According to rev-vdW-DF2, CH3F adsorbed on Hf/N-terminated HfN(100) has a closest F(ads)–Hf(surf) contact of 2.41 Å, a d(C–H) in the adsorbate of 1.10 Å and a d(C–F) in the adsorbate of 1.43 Å.